DFT-PBEsol predicts that Cu substituting for Mn in Heusler Co2MnGa [Fm-3m] (1 in 8) has a density of states within about 0.4 eV of the Fermi level of 0.745 states/eV per atom, a spin polarisation near the Fermi level of 33.65 %, a net spin moment of the cell of 31.21 μB and a largest spin moment on one atom of 2.715 μB.
DFT-HSE06 predicts that Hf3Ta2NbC6 [P-1, triclinic] has a density of states within about 0.4 eV of the Fermi level of 0.226 states/eV per atom.
MGGAC predicts that Hf substituting for Ta (7-fold site) in Ta3B4 [Immm, orthorhombic] (on 1 of 15 sublattice sites) has a density of states within about 0.4 eV of the Fermi level of 0.248 states/eV per atom.
revTPSS predicts that vanadium substituting for Pt in fluorite-type PtSn2 (on 1 of 8 sublattice sites) has a density of states within about 0.4 eV of the Fermi level of 0.383 states/eV per atom, a spin polarisation near the Fermi level of 8.13 %, a net spin moment of the cell of 2.251 μB and a largest spin moment on one atom of 1.754 μB.
DFT-PBEsol gives Mn substituting for Cu (site 1 of 2) in famatinite (Cu3SbS4) (on 1 of 12 sublattice sites) a density of states within about 0.4 eV of the Fermi level of 0.370 states/eV per atom, a spin polarisation near the Fermi level of 11.52 %, a net spin moment of the cell of 2.892 μB and a largest spin moment on one atom of 2.708 μB.
DFT-HSE06 predicts that W substituting for Mo in TiMoNi2Al4 [Pmm2] (1 in 4) has a density of states within about 0.4 eV of the Fermi level of 0.416 states/eV per atom.
DFT-r2SCAN predicts that Cs2TaBr4I2 [I4/mmm, tetragonal] has a density of states within about 0.4 eV of the Fermi level of 0.771 states/eV per atom.
DFT-HSE06 gives BaAu3Bi3 [P63/m] a density of states within about 0.4 eV of the Fermi level of 0.305 states/eV per atom.